compound & case & method & remark & result \\
\hline
gaseous SiCl2(NMe2) & name: dichloro(dimethylamido)silicon & binary-encounter-Bethe (BEB) theory on G0W0 levels//ωB97X-D3(BJ) & not checked against measurements & ionization rate constant K$_{iz}$ for Maxwellian electrons at T$_{e}$ = 2 eV 5.3e-16 m³/s; ionization rate constant K$_{iz}$ for Maxwellian electrons at T$_{e}$ = 3 eV 4e-15 m³/s; ionization rate constant K$_{iz}$ for Maxwellian electrons at T$_{e}$ = 5 eV 2.5e-14 m³/s; ionization rate constant K$_{iz}$ for Maxwellian electrons at T$_{e}$ = 10 eV 1.3e-13 m³/s \\
gaseous Sc(SH)3 & name: tris(sulfanyl)scandium & binary-encounter-Bethe (BEB) theory on G0W0 levels//ωB97X-D3(BJ) & not checked against measurements & ionization rate constant K$_{iz}$ for Maxwellian electrons at T$_{e}$ = 2 eV 6.7e-16 m³/s; ionization rate constant K$_{iz}$ for Maxwellian electrons at T$_{e}$ = 3 eV 5.1e-15 m³/s; ionization rate constant K$_{iz}$ for Maxwellian electrons at T$_{e}$ = 5 eV 3e-14 m³/s; ionization rate constant K$_{iz}$ for Maxwellian electrons at T$_{e}$ = 10 eV 1.4e-13 m³/s \\
gaseous BMe2 & name: dimethylboron & binary-encounter-Bethe (BEB) theory on G0W0 levels//ωB97X-D3(BJ) & not checked against measurements & ionization rate constant K$_{iz}$ for Maxwellian electrons at T$_{e}$ = 2 eV 4.3e-16 m³/s; ionization rate constant K$_{iz}$ for Maxwellian electrons at T$_{e}$ = 3 eV 2.5e-15 m³/s; ionization rate constant K$_{iz}$ for Maxwellian electrons at T$_{e}$ = 5 eV 1.3e-14 m³/s; ionization rate constant K$_{iz}$ for Maxwellian electrons at T$_{e}$ = 10 eV 6.4e-14 m³/s \\
gaseous GeH(GeH3) & name: (germyl)hydridogermanium & binary-encounter-Bethe (BEB) theory on G0W0 levels//ωB97X-D3(BJ) & not checked against measurements & ionization rate constant K$_{iz}$ for Maxwellian electrons at T$_{e}$ = 2 eV 6.1e-16 m³/s; ionization rate constant K$_{iz}$ for Maxwellian electrons at T$_{e}$ = 3 eV 4.1e-15 m³/s; ionization rate constant K$_{iz}$ for Maxwellian electrons at T$_{e}$ = 5 eV 2.2e-14 m³/s; ionization rate constant K$_{iz}$ for Maxwellian electrons at T$_{e}$ = 10 eV 9.2e-14 m³/s \\
gaseous W(CO)5(PMe3) & name: pentacarbonyl(trimethylphosphine)tungsten & binary-encounter-Bethe (BEB) theory on G0W0 levels//ωB97X-D3(BJ) & not checked against measurements & ionization rate constant K$_{iz}$ for Maxwellian electrons at T$_{e}$ = 2 eV 1.8e-15 m³/s; ionization rate constant K$_{iz}$ for Maxwellian electrons at T$_{e}$ = 3 eV 1e-14 m³/s; ionization rate constant K$_{iz}$ for Maxwellian electrons at T$_{e}$ = 5 eV 5.2e-14 m³/s; ionization rate constant K$_{iz}$ for Maxwellian electrons at T$_{e}$ = 10 eV 2.4e-13 m³/s \\
gaseous Zr(OMe)3(SMe) & name: (methanethiolato)trimethoxozirconium & binary-encounter-Bethe (BEB) theory on G0W0 levels//ωB97X-D3(BJ) & not checked against measurements & ionization rate constant K$_{iz}$ for Maxwellian electrons at T$_{e}$ = 2 eV 9.4e-16 m³/s; ionization rate constant K$_{iz}$ for Maxwellian electrons at T$_{e}$ = 3 eV 6.7e-15 m³/s; ionization rate constant K$_{iz}$ for Maxwellian electrons at T$_{e}$ = 5 eV 4e-14 m³/s; ionization rate constant K$_{iz}$ for Maxwellian electrons at T$_{e}$ = 10 eV 1.9e-13 m³/s \\
gaseous ZrOBr & name: bromooxozirconium & binary-encounter-Bethe (BEB) theory on G0W0 levels//ωB97X-D3(BJ) & not checked against measurements & ionization rate constant K$_{iz}$ for Maxwellian electrons at T$_{e}$ = 2 eV 8e-16 m³/s; ionization rate constant K$_{iz}$ for Maxwellian electrons at T$_{e}$ = 3 eV 4.8e-15 m³/s; ionization rate constant K$_{iz}$ for Maxwellian electrons at T$_{e}$ = 5 eV 2.4e-14 m³/s; ionization rate constant K$_{iz}$ for Maxwellian electrons at T$_{e}$ = 10 eV 1e-13 m³/s \\
gaseous B(OiPr) & name: isopropoxoboron & binary-encounter-Bethe (BEB) theory on G0W0 levels//ωB97X-D3(BJ) & not checked against measurements & ionization rate constant K$_{iz}$ for Maxwellian electrons at T$_{e}$ = 2 eV 2.9e-16 m³/s; ionization rate constant K$_{iz}$ for Maxwellian electrons at T$_{e}$ = 3 eV 2.2e-15 m³/s; ionization rate constant K$_{iz}$ for Maxwellian electrons at T$_{e}$ = 5 eV 1.4e-14 m³/s; ionization rate constant K$_{iz}$ for Maxwellian electrons at T$_{e}$ = 10 eV 7.6e-14 m³/s \\
gaseous Sn(OEt)4 & name: tetraethoxotin & binary-encounter-Bethe (BEB) theory on Hartree-Fock orbitals with an ωB97M-V threshold & not checked against measurements & ionization rate constant K$_{iz}$ for Maxwellian electrons at T$_{e}$ = 2 eV 3.9e-16 m³/s; ionization rate constant K$_{iz}$ for Maxwellian electrons at T$_{e}$ = 3 eV 3.8e-15 m³/s; ionization rate constant K$_{iz}$ for Maxwellian electrons at T$_{e}$ = 5 eV 2.9e-14 m³/s; ionization rate constant K$_{iz}$ for Maxwellian electrons at T$_{e}$ = 10 eV 1.8e-13 m³/s \\
gaseous PCl & name: phosphorus monochloride & binary-encounter-Bethe (BEB) theory on G0W0 levels//ωB97X-D3(BJ) & not checked against measurements & ionization rate constant K$_{iz}$ for Maxwellian electrons at T$_{e}$ = 2 eV 2.7e-16 m³/s; ionization rate constant K$_{iz}$ for Maxwellian electrons at T$_{e}$ = 3 eV 2e-15 m³/s; ionization rate constant K$_{iz}$ for Maxwellian electrons at T$_{e}$ = 5 eV 1.2e-14 m³/s; ionization rate constant K$_{iz}$ for Maxwellian electrons at T$_{e}$ = 10 eV 5.7e-14 m³/s \\
gaseous TiCl2I & name: dichloroiodotitanium & binary-encounter-Bethe (BEB) theory on G0W0 levels//ωB97X-D3(BJ) & not checked against measurements & ionization rate constant K$_{iz}$ for Maxwellian electrons at T$_{e}$ = 2 eV 4.7e-16 m³/s; ionization rate constant K$_{iz}$ for Maxwellian electrons at T$_{e}$ = 3 eV 4e-15 m³/s; ionization rate constant K$_{iz}$ for Maxwellian electrons at T$_{e}$ = 5 eV 2.5e-14 m³/s; ionization rate constant K$_{iz}$ for Maxwellian electrons at T$_{e}$ = 10 eV 1.2e-13 m³/s \\
gaseous GeMe2Cl & name: chlorodimethylgermanium & binary-encounter-Bethe (BEB) theory on G0W0 levels//ωB97X-D3(BJ) & not checked against measurements & ionization rate constant K$_{iz}$ for Maxwellian electrons at T$_{e}$ = 2 eV 4.6e-16 m³/s; ionization rate constant K$_{iz}$ for Maxwellian electrons at T$_{e}$ = 3 eV 3.4e-15 m³/s; ionization rate constant K$_{iz}$ for Maxwellian electrons at T$_{e}$ = 5 eV 2.1e-14 m³/s; ionization rate constant K$_{iz}$ for Maxwellian electrons at T$_{e}$ = 10 eV 1e-13 m³/s \\
gaseous SeCl(NEt2) & name: chloro(diethylamido)selenium & binary-encounter-Bethe (BEB) theory on Hartree-Fock orbitals with an ωB97M-V threshold & not checked against measurements & ionization rate constant K$_{iz}$ for Maxwellian electrons at T$_{e}$ = 2 eV 5.8e-16 m³/s; ionization rate constant K$_{iz}$ for Maxwellian electrons at T$_{e}$ = 3 eV 4.2e-15 m³/s; ionization rate constant K$_{iz}$ for Maxwellian electrons at T$_{e}$ = 5 eV 2.6e-14 m³/s; ionization rate constant K$_{iz}$ for Maxwellian electrons at T$_{e}$ = 10 eV 1.4e-13 m³/s \\
gaseous WI5 & name: tungsten pentaiodide & binary-encounter-Bethe (BEB) theory on G0W0 levels//ωB97X-D3(BJ) & not checked against measurements & ionization rate constant K$_{iz}$ for Maxwellian electrons at T$_{e}$ = 2 eV 2.5e-15 m³/s; ionization rate constant K$_{iz}$ for Maxwellian electrons at T$_{e}$ = 3 eV 1.6e-14 m³/s; ionization rate constant K$_{iz}$ for Maxwellian electrons at T$_{e}$ = 5 eV 8.2e-14 m³/s; ionization rate constant K$_{iz}$ for Maxwellian electrons at T$_{e}$ = 10 eV 3.3e-13 m³/s \\
gaseous VCp(OH) & name: (cyclopentadienyl)(hydroxo)vanadium & binary-encounter-Bethe (BEB) theory on Hartree-Fock orbitals with an ωB97M-V threshold & not checked against measurements & ionization rate constant K$_{iz}$ for Maxwellian electrons at T$_{e}$ = 2 eV 6.6e-16 m³/s; ionization rate constant K$_{iz}$ for Maxwellian electrons at T$_{e}$ = 3 eV 4.2e-15 m³/s; ionization rate constant K$_{iz}$ for Maxwellian electrons at T$_{e}$ = 5 eV 2.4e-14 m³/s; ionization rate constant K$_{iz}$ for Maxwellian electrons at T$_{e}$ = 10 eV 1.1e-13 m³/s \\
gaseous Co(O)H2 & name: dihydridooxocobalt & binary-encounter-Bethe (BEB) theory on G0W0 levels//ωB97X-D3(BJ) & not checked against measurements; a species has a lower, rearranged form & ionization rate constant K$_{iz}$ for Maxwellian electrons at T$_{e}$ = 2 eV 1.1e-16 m³/s; ionization rate constant K$_{iz}$ for Maxwellian electrons at T$_{e}$ = 3 eV 9.8e-16 m³/s; ionization rate constant K$_{iz}$ for Maxwellian electrons at T$_{e}$ = 5 eV 6.8e-15 m³/s; ionization rate constant K$_{iz}$ for Maxwellian electrons at T$_{e}$ = 10 eV 3.6e-14 m³/s \\
gaseous Fe(C6H6)(C4H6) & name: (benzene)(butadiene)iron & binary-encounter-Bethe (BEB) theory on G0W0 levels//ωB97X-D3(BJ) & not checked against measurements & ionization rate constant K$_{iz}$ for Maxwellian electrons at T$_{e}$ = 2 eV 1.9e-15 m³/s; ionization rate constant K$_{iz}$ for Maxwellian electrons at T$_{e}$ = 3 eV 1e-14 m³/s; ionization rate constant K$_{iz}$ for Maxwellian electrons at T$_{e}$ = 5 eV 5.1e-14 m³/s; ionization rate constant K$_{iz}$ for Maxwellian electrons at T$_{e}$ = 10 eV 2.3e-13 m³/s \\
gaseous MgCp(iPr) & name: (cyclopentadienyl)(isopropyl)magnesium & binary-encounter-Bethe (BEB) theory on G0W0 levels//ωB97X-D3(BJ) & not checked against measurements & ionization rate constant K$_{iz}$ for Maxwellian electrons at T$_{e}$ = 2 eV 1.1e-15 m³/s; ionization rate constant K$_{iz}$ for Maxwellian electrons at T$_{e}$ = 3 eV 7.2e-15 m³/s; ionization rate constant K$_{iz}$ for Maxwellian electrons at T$_{e}$ = 5 eV 4e-14 m³/s; ionization rate constant K$_{iz}$ for Maxwellian electrons at T$_{e}$ = 10 eV 1.9e-13 m³/s \\
gaseous V(OiPr)3 & name: triisopropoxovanadium & binary-encounter-Bethe (BEB) theory on G0W0 levels//ωB97X-D3(BJ) & not checked against measurements & ionization rate constant K$_{iz}$ for Maxwellian electrons at T$_{e}$ = 2 eV 8.2e-16 m³/s; ionization rate constant K$_{iz}$ for Maxwellian electrons at T$_{e}$ = 3 eV 6.6e-15 m³/s; ionization rate constant K$_{iz}$ for Maxwellian electrons at T$_{e}$ = 5 eV 4.4e-14 m³/s; ionization rate constant K$_{iz}$ for Maxwellian electrons at T$_{e}$ = 10 eV 2.4e-13 m³/s \\
gaseous SiHF2I & name: difluoroiodosilane & binary-encounter-Bethe (BEB) theory on G0W0 levels//ωB97X-D3(BJ) & not checked against measurements & ionization rate constant K$_{iz}$ for Maxwellian electrons at T$_{e}$ = 2 eV 2.4e-16 m³/s; ionization rate constant K$_{iz}$ for Maxwellian electrons at T$_{e}$ = 3 eV 2e-15 m³/s; ionization rate constant K$_{iz}$ for Maxwellian electrons at T$_{e}$ = 5 eV 1.3e-14 m³/s; ionization rate constant K$_{iz}$ for Maxwellian electrons at T$_{e}$ = 10 eV 6.9e-14 m³/s \\
gaseous InCl3(PH3) & name: trichloro(phosphine)indium & binary-encounter-Bethe (BEB) theory on G0W0 levels//ωB97X-D3(BJ) & not checked against measurements & ionization rate constant K$_{iz}$ for Maxwellian electrons at T$_{e}$ = 2 eV 4.1e-16 m³/s; ionization rate constant K$_{iz}$ for Maxwellian electrons at T$_{e}$ = 3 eV 3.9e-15 m³/s; ionization rate constant K$_{iz}$ for Maxwellian electrons at T$_{e}$ = 5 eV 2.7e-14 m³/s; ionization rate constant K$_{iz}$ for Maxwellian electrons at T$_{e}$ = 10 eV 1.4e-13 m³/s \\
gaseous GeFBr2 & name: dibromofluorogermyl radical & binary-encounter-Bethe (BEB) theory on G0W0 levels//ωB97X-D3(BJ) & not checked against measurements & ionization rate constant K$_{iz}$ for Maxwellian electrons at T$_{e}$ = 2 eV 3.1e-16 m³/s; ionization rate constant K$_{iz}$ for Maxwellian electrons at T$_{e}$ = 3 eV 2.7e-15 m³/s; ionization rate constant K$_{iz}$ for Maxwellian electrons at T$_{e}$ = 5 eV 1.8e-14 m³/s; ionization rate constant K$_{iz}$ for Maxwellian electrons at T$_{e}$ = 10 eV 9.1e-14 m³/s \\
gaseous AlMe2(CH2Ph) & name: (benzyl)dimethylaluminium & binary-encounter-Bethe (BEB) theory on G0W0 levels//ωB97X-D3(BJ) & not checked against measurements & ionization rate constant K$_{iz}$ for Maxwellian electrons at T$_{e}$ = 2 eV 9.9e-16 m³/s; ionization rate constant K$_{iz}$ for Maxwellian electrons at T$_{e}$ = 3 eV 7e-15 m³/s; ionization rate constant K$_{iz}$ for Maxwellian electrons at T$_{e}$ = 5 eV 4.1e-14 m³/s; ionization rate constant K$_{iz}$ for Maxwellian electrons at T$_{e}$ = 10 eV 2e-13 m³/s \\
gaseous ScCl2(OtBu) & name: (tert-butoxo)dichloroscandium & binary-encounter-Bethe (BEB) theory on G0W0 levels//ωB97X-D3(BJ) & not checked against measurements & ionization rate constant K$_{iz}$ for Maxwellian electrons at T$_{e}$ = 2 eV 4.1e-16 m³/s; ionization rate constant K$_{iz}$ for Maxwellian electrons at T$_{e}$ = 3 eV 4e-15 m³/s; ionization rate constant K$_{iz}$ for Maxwellian electrons at T$_{e}$ = 5 eV 2.9e-14 m³/s; ionization rate constant K$_{iz}$ for Maxwellian electrons at T$_{e}$ = 10 eV 1.6e-13 m³/s \\
gaseous Ti(OEt)3 & name: triethoxotitanium & binary-encounter-Bethe (BEB) theory on G0W0 levels//ωB97X-D3(BJ) & not checked against measurements & ionization rate constant K$_{iz}$ for Maxwellian electrons at T$_{e}$ = 2 eV 7.3e-16 m³/s; ionization rate constant K$_{iz}$ for Maxwellian electrons at T$_{e}$ = 3 eV 5.5e-15 m³/s; ionization rate constant K$_{iz}$ for Maxwellian electrons at T$_{e}$ = 5 eV 3.5e-14 m³/s; ionization rate constant K$_{iz}$ for Maxwellian electrons at T$_{e}$ = 10 eV 1.8e-13 m³/s \\
gaseous MoO2(Me-amd) & name: (N,N'-dimethylacetamidinato)dioxomolybdenum & binary-encounter-Bethe (BEB) theory on G0W0 levels//ωB97X-D3(BJ) & not checked against measurements & ionization rate constant K$_{iz}$ for Maxwellian electrons at T$_{e}$ = 2 eV 6.4e-16 m³/s; ionization rate constant K$_{iz}$ for Maxwellian electrons at T$_{e}$ = 3 eV 4.7e-15 m³/s; ionization rate constant K$_{iz}$ for Maxwellian electrons at T$_{e}$ = 5 eV 2.9e-14 m³/s; ionization rate constant K$_{iz}$ for Maxwellian electrons at T$_{e}$ = 10 eV 1.5e-13 m³/s \\
gaseous CoCl(CO)2 & name: dicarbonylchlorocobalt & binary-encounter-Bethe (BEB) theory on Hartree-Fock orbitals with an ωB97M-V threshold & not checked against measurements & ionization rate constant K$_{iz}$ for Maxwellian electrons at T$_{e}$ = 2 eV 2.3e-16 m³/s; ionization rate constant K$_{iz}$ for Maxwellian electrons at T$_{e}$ = 3 eV 1.9e-15 m³/s \\
gaseous In(NCO) & name: (isocyanato)indium & binary-encounter-Bethe (BEB) theory on G0W0 levels//ωB97X-D3(BJ) & not checked against measurements & ionization rate constant K$_{iz}$ for Maxwellian electrons at T$_{e}$ = 2 eV 2.7e-16 m³/s; ionization rate constant K$_{iz}$ for Maxwellian electrons at T$_{e}$ = 3 eV 2.1e-15 m³/s; ionization rate constant K$_{iz}$ for Maxwellian electrons at T$_{e}$ = 5 eV 1.2e-14 m³/s; ionization rate constant K$_{iz}$ for Maxwellian electrons at T$_{e}$ = 10 eV 6.2e-14 m³/s \\
gaseous SiMe2(NEtMe) & name: (ethylmethylamido)dimethylsilicon & binary-encounter-Bethe (BEB) theory on G0W0 levels//ωB97X-D3(BJ) & not checked against measurements & ionization rate constant K$_{iz}$ for Maxwellian electrons at T$_{e}$ = 2 eV 1e-15 m³/s; ionization rate constant K$_{iz}$ for Maxwellian electrons at T$_{e}$ = 3 eV 6.1e-15 m³/s; ionization rate constant K$_{iz}$ for Maxwellian electrons at T$_{e}$ = 5 eV 3.3e-14 m³/s; ionization rate constant K$_{iz}$ for Maxwellian electrons at T$_{e}$ = 10 eV 1.6e-13 m³/s \\
gaseous HfMeF2 & name: difluoro(methyl)hafnium & binary-encounter-Bethe (BEB) theory on G0W0 levels//ωB97X-D3(BJ) & not checked against measurements & ionization rate constant K$_{iz}$ for Maxwellian electrons at T$_{e}$ = 2 eV 4.6e-16 m³/s; ionization rate constant K$_{iz}$ for Maxwellian electrons at T$_{e}$ = 3 eV 2.7e-15 m³/s; ionization rate constant K$_{iz}$ for Maxwellian electrons at T$_{e}$ = 5 eV 1.5e-14 m³/s; ionization rate constant K$_{iz}$ for Maxwellian electrons at T$_{e}$ = 10 eV 7e-14 m³/s \\
gaseous SiCpMe & name: (cyclopentadienyl)(methyl)silicon & binary-encounter-Bethe (BEB) theory on G0W0 levels//ωB97X-D3(BJ) & not checked against measurements & ionization rate constant K$_{iz}$ for Maxwellian electrons at T$_{e}$ = 2 eV 1.1e-15 m³/s; ionization rate constant K$_{iz}$ for Maxwellian electrons at T$_{e}$ = 3 eV 6.7e-15 m³/s; ionization rate constant K$_{iz}$ for Maxwellian electrons at T$_{e}$ = 5 eV 3.5e-14 m³/s; ionization rate constant K$_{iz}$ for Maxwellian electrons at T$_{e}$ = 10 eV 1.6e-13 m³/s \\
gaseous PH2Cl & name: chlorophosphine & binary-encounter-Bethe (BEB) theory on G0W0 levels//ωB97X-D3(BJ) & not checked against measurements & ionization rate constant K$_{iz}$ for Maxwellian electrons at T$_{e}$ = 2 eV 2e-16 m³/s; ionization rate constant K$_{iz}$ for Maxwellian electrons at T$_{e}$ = 3 eV 1.7e-15 m³/s; ionization rate constant K$_{iz}$ for Maxwellian electrons at T$_{e}$ = 5 eV 1.2e-14 m³/s; ionization rate constant K$_{iz}$ for Maxwellian electrons at T$_{e}$ = 10 eV 6e-14 m³/s \\